DFT results

crystal; system; functional; remark; result
InGaZnO4 quenched into the amorphous state at 3 K ps⁻¹; Ga atom (bonded to 4 O at 1.82 to 1.86 Å), melt-quench model no. 3, without defects; r2SCAN; "such values missed their lab check; a learned potential made the glass"; "C_Q(⁷¹Ga) 11.8 MHz; electric field gradient asymmetry parameter 0.68"
low quartz (SiO2); interstitial fluorine atom paired with a phosphorus dopant on a silicon site, charge +1, spin 1/2, about C1 symmetry, nucleus: Si with 4 O at 1.59 to 1.68 Å, 1.68 Å from the atom with the most spin; DD-PBE0 on HSE06 geometries; "HSE06, which gave the structure, may spread the hole too far; the isotropic part lacks core polarization"; "²⁹Si isotropic hyperfine coupling constant 29.3 MHz; anisotropic part b of the silicon-29 hyperfine interaction (where A∥ = a + 2b) -1.02 MHz"